Computed values

LAK on r2SCAN geometries run on non-crystalline InGaZnO4 formed by cooling at 270 kelvin per picosecond, O atom (bonded to 2 In and 2 Ga; to 2 In, 1 Ga and 1 Zn without the defect; 3.94 Å from the defect) at an O vacancy holding one H (charge -1; as H on metal; the missing O was bonded to 1 In, 1 Ga and 1 Zn; nearest metals Zn at 1.6 Å, In at 2.0 Å, Ga at 2.5 Å, Zn at 3.1 Å and Zn at 3.5 Å) (remark: such values missed their lab check; a learned potential made the glass; it may ionize in a larger cell; metals trap two of the electrons, and in HSE06 such forms are almost never as stable as charge +1; includes a lasting rearrangement of the glass) finished: oxygen-17 quadrupolar coupling C_Q = 1.25 MHz